Simulation summary

Ga2 O6 Sr3 (I4/mmm) / G0W0 with spin-orbit coupling / calculated energy band gap 3.4 eV
Ge2 I6 Pb1 (R-3) / HSE06 hybrid DFT / calculated energy band gap 2.7 eV
SbSe2 (C2/m) / DD-r²SCANH with spin-orbit coupling / calculated energy band gap 1.2 eV
Ba1 C2 O6 Zn1 (R-3) / HSE06 hybrid DFT / calculated energy band gap 5.8 eV
H2 Pr1 Ru1 Sn1 (P63/mmc) / r2SCAN meta-GGA (remark: 4f levels left out) / calculated energy band gap 0.0 eV
O4 Pb2 Sn1 (Pbam) / HSE06 hybrid DFT / calculated energy band gap 3.2 eV
Cu3 K1 Te2 (C2/m) / r²SCANh / calculated energy band gap 1.4 eV
Ba24 O36 W1 Zr5 (P-3) / HSE06 hybrid DFT / calculated energy band gap 1.4 eV